crystal, space group, case, method, remark, result
"BMe3 adsorbed on Si(100)-(2×1), with one OH and one H on each dimer, and every OH on the same side of the row", -, "coverage 0.85 per nm², intact", rev-vdW-DF2//r2SCAN+rVV10, not checked against measurements, "electronic adsorption energy ΔE_ads, exothermic negative -0.48 eV"
Σ3 (112)[1-10] symmetric tilt grain boundary in bcc Mo, -, "pulled along its normal at 0 K with the lateral lattice held, 20-site bicrystal 2.7 Å across at its narrowest with boundaries 13 Å apart, 450 eV cutoff, strain counted from the clean bicrystal's length", r2SCAN meta-GGA, -, distance between the Mo-Mo neighbours that the load stretches most (at 0% strain) 2.77 Å; largest void radius at 0% strain (measured to the nearest nucleus) 1.9 Å
Al(N(CH3)2)3 adsorbed on Al-terminated γ-TiAl(110), -, -, detailed balance with unit sticking on rev-vdW-DF2, this method missed its lab check on binding energies, log10(k_des/s⁻¹) at 200 °C -8.3; log10(k_des/s⁻¹) at 300 °C -3.5; log10(k_des/s⁻¹) at 400 °C -0.1
the reaction C2H4* → 2 CH2* on Co/Si-terminated CoSi(100), -, -, rev-vdW-DF2, this method missed its lab check, "forward barrier E_a,fwd, referenced to the adsorbed reactant 1.09 eV; E_a,app (from the gas-phase reactant) -0.23 eV"
wurtzite ZnO, P63mc, "vacancy of O next to a vacancy of O, net spin 1 μB at charge +1 and 0 μB at charge 0", HSE06 hybrid DFT, one charge is never the lowest (negative U); the pair isn't bound at some charges, "total mass-weighted distortion ΔQ (+1/0) 5.23 amu^½ Å; largest atom displacement on changing charge state, +1/0 0.33 Å"
bare Ru(0001), -, "HfCl4 adsorbed on a full inhibitor layer of 1-hexyne (bound by BuCCH → C6H9* + ½ H2; 6.3 per nm²), less one molecule per cell,, 1.57 nm² cell", rev-vdW-DF2//r2SCAN+rVV10, not checked against measurements, energy change on adsorption of the intact molecule (negative if bound) -0.32 eV
tungsten (W), Im-3m, "randomly distributed H interstitials, N_defects/N_sites = 3.0/100, static ions, directional average", r2SCAN + Kubo-Greenwood on PBEsol geometries, not checked against measurements; the extrapolation to zero broadening is over 20% unsure, ρ_0 1.8 μΩ·cm; residual resistivity per unit defect concentration 0.60 μΩ cm per % of sites
ligand exchange [Rh(H2O)6]³⁺ + Cl⁻ → [RhCl(H2O)5]²⁺ + H2O in water, -, -, LC-ωPBE-D3(BJ)/SMD//B3LYP-D4 with no outer waters, the same calculation in ωB97M-V/SMD missed its lab check; the method's mean absolute error on like measurements is 8.8 log units, log10 K_assoc at T = 25 °C 16.8
silicon carbide (SiC), P63mc, "substitutional Cu on the Si site at the Si-core 90° Shockley partial in the basal plane, 4H polytype, Burgers vector 1/3⟨1-100⟩, line along ⟨11-20⟩, glide plane (0001), core structure: glide set, with the double-period reconstruction, one defect per 12.3 Å of line", dielectric-dependent r2SCAN hybrid on r2SCAN geometries, "the same calculation in r2SCAN missed its lab check in Si; the clean core has a lower form, which was corrected for", "defect–dislocation interaction energy at E_F = E_g/2 above the VBM, attraction counted as positive, charge 0 at the core and -1 in bulk 2.55 eV"
"amorphous mixed oxide of indium, gallium and zinc in the atomic proportions 2:1:1", -, "In atom (neighbours O at 2.05, 2.10, 2.10, 2.14 and 2.26 Å; nearest metal In at 3.07 Å; 2.22 Å from the defect) at an O vacancy (charge +2; the missing O was bonded to 3 In and 1 Zn; nearest metals In at 2.2 Å, In at 2.2 Å, In at 2.4 Å, Zn at 2.9 Å and In at 3.6 Å)", r2SCAN ΔSCF, "not checked against measurements; a learned potential made the glass; includes a lasting rearrangement of the glass; without the cell's charged background, about 0.2 eV higher per unit of positive charge", ΔBE(In 3d) relative to the In mean in the defect-free film 0.45 eV
bare NiAl (110) substrate, -, "surface Ni atom (bonded to 6 Al and 4 Ni, and to Ga of the adsorbate; 0.2 Å below the adsorbate-free surface's top heavy atom; one of 2 alike) beside reacted GaMe3 (split into C2H6Ga (on Ni) and CH3 (on Al and Ni)), coverage 1.08 × 10¹⁴ cm⁻²", r2SCAN on r2SCAN+rVV10 geometries, other products may be lower, Bader charge on Ni in the ground state -1.78 e; q_Bader(Ni) with the core hole (hole charge included) -0.96 e
zinc blende boron phosphide, -, "substitutional Ge on the B site, atoms exchanged with reservoirs of the pure elements", r2SCAN with HSE06 band edges, not checked against measurements, defect formation enthalpy with the Fermi energy at midgap 2.73 eV; ground-state defect charge for E_F − E_V = E_g/2 1 e
adsorbate-free anatase TiO2(101), -, "ordered monolayer of the carboxylic acid C5H10O2 (R-COOH → RCOO* + H*, R = butyl, H* on a surface anion), 2.58 × 10¹⁴ molecules/cm², 1 per cell", optB88-vdW on rev-vdW-DF2 geometries, this kind of calculation missed its lab check; such changes were mostly too negative, "vacuum level shift ΔE_vac on coating, excluding band bending -1.30 eV"
isolated neutral Se–Ir diatomic system, -, "collision treated classically, repulsive wall only, lowest state found, as a function of relative translational energy", scalar-relativistic LDA, not checked against measurements, σ_MT(E = 100 eV) 4.65 Å²; σ_MT(E = 300 eV) 3.11 Å²; σ_MT(E = 1000 eV) 1.77 Å²; σ_MT(E = 3000 eV) 0.988 Å²
"freestanding (0001)-oriented film of wurtzite GaN (P63mc, 3 cation layers thick)", -, "2×2 cell, with 1 × (N³⁻ added on the positive face and N³⁻ taken off on the negative face) per 35 Å² cell", r2SCAN+rVV10, not checked against measurements, "eff. coordination no., cation layer 1 from the positive-polarization side 3.7; eff. coordination no., cation layer 2 from the positive-polarization side 3.9; eff. coordination no., cation layer 3 from the positive-polarization side 3.1"
Cu atom adsorbed on the surface of a freestanding 1T-PtSe2 monolayer, -, -, r2SCAN+rVV10, not checked against measurements, ΔH_f(q = 0) vs fcc Cu 1.90 eV
CH3NHCH2CH on Ni(111), -, -, rev-vdW-DF2, -, net charge of the adsorbed species by Bader analysis -0.27 e; work function change upon adsorption at one adsorbate per 0.85 nm² -1.32 eV; wavenumber of the stiffest harmonic adsorbate mode 3282 1/cm
ScCu2, I4/mmm, "J ∥ [010] on (100), single crystal, Fuchs-Sondheimer-type diffuse surfaces with p = 0", r2SCAN + a Boltzmann size-effect model, not checked against measurements; its bulk resistivity comes from a calculation that missed its lab check, "ρ(295 K) of a square wire, w = h = 5 nm 30.1 μΩ·cm; ρ(295 K) of a square wire, w = h = 10 nm 21.0 μΩ·cm; ρ(295 K) of a square wire, w = h = 20 nm 16.3 μΩ·cm"
interstitial H in amorphous In-Ga-Zn oxide (In:Ga:Zn = 2:1:3), -, "charge -1, with H bonded to Ga at 1.68 Å, Zn at 1.99 Å, and 2.43 Å from the nearest O", r2SCAN meta-GGA, a learned potential made the glass; this method's wavenumbers just missed their lab check, highest-frequency H vibrational mode (harmonic) 1464 1/cm; net atomic charge of H from Bader analysis -0.46 e
aqueous half-reaction [Co(C4H4O6)(H2O)4]⁺ + e⁻ ⇌ [Co(C4H4O6)(H2O)3] + H2O, -, "ligand, in any protonation state: L-tartrate", ωB97M-V/SMD//B3LYP-D4 with no outer waters and a literature proton hydration energy, this method missed its lab check; the method's mean absolute error on like measurements is 0.49 V, standard half-cell reduction potential versus SHE 1.90 V
wurtzite GaN co-doped with Sr (12.5% of cation sites) and Hf (12.5% of cation sites), -, "zero pressure, one Ga36Sr6Hf6N48 SQS", r2SCAN+rVV10, -, "(Z*_11 + Z*_22)/2 of N, mean, with axis 3 along c -2.76 e; average Born effective charge of N along the c axis -2.88 e"
a-SiO2 (4.1 OH/nm²), -, "reaction Ru(chd)(CO)3 → Ru(chd)(CO)2* + CO (Ru(chd)(CO)3 = tricarbonyl(1,3-cyclohexadiene)ruthenium) at a full inhibitor layer of butylphosphonic acid (bound by BuPO3H2 + OH* → PC4H10O3* + H2O; 3.4 per nm²), supercell area of 1.45 nm²", HSE06-D3(BJ)//r2SCAN+rVV10, "not checked against measurements; from a constrained structure, not a true saddle; one patch of a glass that a learned potential made; the slab has a lower form", "E_TS − E(separated reactants) 3.72 eV; activation energy E_a referenced to the adsorbed state 4.48 eV; ΔE‡ shift of the TS level by the inhibitor (inhibited − uninhibited, best site on each) 2.93 eV"
"TiN(100), bare before modification, with each of 8.4 N per nm² replaced by 2 O", -, "removal of one surface atom as Ti(g), cell area 0.71 nm²", r2SCAN+rVV10, "not checked against measurements; a rebuilt layer, which a real surface needn't reach; an upper bound", "energy of removal at the most favourable site found, using surface ligands where any are needed 8.05 eV"
a free-standing (101) film of 4 cation layers cut from tetragonal (P42/nmc) ZrO2, -, "indexed on a 3.6 × 3.6 × 5.2 Å cell, bare", PBEsol on r2SCAN+rVV10 geometries, not checked against measurements, specific surface energy (mean of both faces) 1.19 J/m2; ΔE_tot w.r.t. the bulk P21/c phase 500.3 meV per cation; total energy of the corresponding bulk phase relative to the bulk m-phase (P21/c) 78.7 meV per cation; absolute value of the vacuum-level discontinuity across the film 0.00 eV